First-principles data

| formula | case | theory | remark | Δ(E_vac − E_VBM) relative to the bare film (bulk VBM, mean of the two faces) [eV] |
|---|---|---|---|---|
| a free-standing (011) film of 8 cation layers cut from monoclinic (P21/c) HfO2 | with 1 HF taken up on each face per 37 Å² cell | one-shot HSE06 on r2SCAN+rVV10 orbitals and geometries | not checked against measurements; sensitive to the arrangement of H | 1.26 |
| freestanding (111)-oriented ZrO2 thin film 5 cation layers thick, cut from the ferroelectric orthorhombic Pca2_1 phase | polar axis c, with 1 NH3 taken up on each face per 46 Å² cell | one-shot HSE06 on r2SCAN+rVV10 orbitals and geometries | not checked against measurements; sensitive to the arrangement of H | -1.40 |
| freestanding (111)-oriented Hf0.5Zr0.5O2 thin film 5 cation layers thick, cut from the ferroelectric orthorhombic Pca2_1 phase | polar axis c, Hf and Zr in alternate planes, with 3 H2O taken up on each face per 45 Å² cell | one-shot HSE06 on r2SCAN+rVV10 orbitals and geometries | not checked against measurements; sensitive to the arrangement of H | -0.74 |